Calculations on the reaction Ir(cod)(Cp)* + O* → Ir(cyclo[CCH2CH2CHCHCH2CH2CH])(Cp)* + OH* on Ir(211) precovered with 7.7 O per nm² (1.82 nm² cell, cod: 1,5-cyclooctadiene) with optB88-vdW//rev-vdW-DF2 (remark: the same calculation in rev-vdW-DF2 missed its lab check on clean surfaces' barriers) yield an activation energy relative to the separately adsorbed reactants of 1.00 eV.

Calculations on the surface reaction HfBr$_4$* + H* ⟶ HfBr$_3$* + HBr* on the Hf/N-terminated HfN(100) slab with optB88-vdW//rev-vdW-DF2 (remark: the same calculation in rev-vdW-DF2 missed its lab check; freeing the products takes more than this barrier; a reactant or product has no intact minimum) yield an activation energy relative to the separately adsorbed reactants of 3.33 eV.

With rev-vdW-DF2, we obtain for the reaction Al(CH3)2Cl2* + RuCl(CO)3* → Ru(CH3)Cl(CO)3* + Al(CH3)Cl2* on Al/Ru-terminated RuAl(110) (remark: this method missed its lab check; a bond is so stretched that an adsorbate may be little more than its pieces; the barrier may be far too high, as the path may not begin at the reactant's lowest pose; the path may not begin at the reactant's pose) an activation energy relative to the separately adsorbed reactants of 2.34 eV.

With rev-vdW-DF2, we obtain for the step NbF$_5$* + H* → NbF$_4$* + HF* on Si-terminated NbSi$_2$(10-12) at a pre-existing H coverage of 9.8 per nm² (supercell area of 1.53 nm²) (remark: this method missed its lab check on clean surfaces' barriers; it may split as it lands; the surface itself rearranges; the layer rearranges into a higher form than its reference, and a lower one may exist; the barrier may be too low, as DFT didn't follow the whole path; DFT didn't follow the whole path) an activation energy relative to the separately adsorbed reactants of 1.91 eV.

Calculations on the reaction Ru(C2H5)Cp(CO)2* + O* → Ru(C2H5)Cp(CO)* + CO2* on Ru(10-11) with rev-vdW-DF2 (remark: this method missed its lab check; the saddle is only one stage's, and another may be higher; the barrier may be far too high, as the path may not begin at the reactant's lowest pose; DFT didn't follow the whole path) yield an activation energy relative to the separately adsorbed reactants of 1.68 eV.

Calculations on the reaction H2O* + O* → 2 OH* on Rh(100) with RPBE//rev-vdW-DF2 (remark: the saddle is mainly another motion than the bond's breaking; the top lies below the separated reactants or products) yield an activation energy relative to the separately adsorbed reactants of -0.02 eV.

With r²SCAN+rVV10//rev-vdW-DF2, we obtain for AlCl3* + CuI* -> AlCl3I* + Cu* on Al/Cu-terminated θ CuAl2 (101) (remark: the same calculation in rev-vdW-DF2 missed its lab check; only an estimate, as no saddle converged; further bonds break past the saddle) an activation energy relative to the separately adsorbed reactants of 1.01 eV.

With r²SCAN+rVV10//rev-vdW-DF2, we obtain for the reaction Al(CH3CH(CH2)CH3)3* + CuI* → Al(CH3CH(CH2)CH3)3I* + Cu* on Al/Cu-terminated η2-CuAl(001) (axes b < c < a) (remark: the same calculation in rev-vdW-DF2 missed its lab check; a pose with a barely broken bond is lower; only an estimate, as no saddle converged; the top lies below the separated reactants or products) an activation energy relative to the separately adsorbed reactants of 0.75 eV.

Calculations on the NiCl* + H* → Ni* + HCl* step on the Al-terminated (100) facet of NiAl with optB88-vdW//rev-vdW-DF2 (remark: the same calculation in rev-vdW-DF2 missed its lab check; freeing the products takes more than this barrier; the path's real top is probably higher; only an estimate, as no saddle converged; a reactant or product has no intact minimum) yield an activation energy relative to the separately adsorbed reactants of 2.32 eV.

Calculations on MoOCl$_4$* + SiI$_3$* → MoOCl$_3$* + SiClI$_3$* on Mo$_5$Si$_3$(110) (Si termination) with optB88-vdW//rev-vdW-DF2 (remark: the same calculation in rev-vdW-DF2 missed its lab check; a much lower path may exist; the path's real top is probably higher; only an estimate, as no saddle converged) yield an activation energy relative to the separately adsorbed reactants of 2.45 eV.

With RPBE//rev-vdW-DF2, we obtain for the reaction SiH4* + I* → SiH3* + HI* on Si-terminated tetragonal MoSi2(112) precovered with 5.6 I per nm² (1.24 nm² cell) (remark: the surface itself rearranges; the layer rearranges into a higher form than its reference, and a lower one may exist; the search may have missed a lower arrangement of the layer) an activation energy relative to the separately adsorbed reactants of 1.92 eV.

With RPBE//rev-vdW-DF2, we obtain for the elementary reaction HfCl$_4$(ads) + SiI$_3$(ads) → HfCl$_3$(ads) + SiClI$_3$(ads) on the Si-terminated (210) surface of HfSi in the b < c < a setting (remark: an adsorbate has partly split; close to its periodic image, so may depend on the cell's size; the barrier may be too low, as DFT didn't follow the whole path; a much lower path may exist) an activation energy relative to the separately adsorbed reactants of 2.00 eV.

Calculations on the reaction H2* + O* → OH* + H* on Si-terminated Mo3Si(110) precovered with 14.8 Si per nm² (supercell area of 1.35 nm²) with r²SCAN+rVV10//rev-vdW-DF2 (remark: the same calculation in rev-vdW-DF2 missed its lab check on clean surfaces' barriers; the surface itself rearranges; the layer has a lower arrangement that the search missed; the barrier may be too high, as the path starts above the reactants' lowest state; a lower path, on which other bonds change too, may exist) yield an activation energy relative to the separately adsorbed reactants of 2.03 eV and a reverse activation barrier from the separately adsorbed products of 1.41 eV.

With rev-vdW-DF2, we obtain for the reaction Co(tmeda)Cl2* + SiH3* → Co(tmeda)Cl* + SiH3Cl* on Si-terminated CoSi2(111) (tmeda: tetramethylethylenediamine) (remark: this method missed its lab check; only an estimate, as no saddle converged) an activation energy relative to the separately adsorbed reactants of 0.38 eV.

With r²SCAN+rVV10//rev-vdW-DF2, we obtain for the reaction Zr(CH3O)(MeCp)2(CH3)* + H* → Zr(CH3O)(MeCp)2* + CH4* on Al-terminated D023-ZrAl3(110) (remark: the same calculation in rev-vdW-DF2 missed its lab check) an activation energy relative to the separately adsorbed reactants of 0.71 eV.

Calculations on the reaction MoCp2Cl2* + B* → MoCp2Cl* + BCl* on Mo(110) precovered with 24.0 B per nm² (supercell area of 1.75 nm²) with r²SCAN+rVV10//rev-vdW-DF2 (remark: the same calculation in rev-vdW-DF2 missed its lab check on clean surfaces' barriers; the search may have missed a lower arrangement of the layer; the path may rise further; only an estimate, as no saddle converged) yield an activation energy relative to the separately adsorbed reactants of 1.16 eV.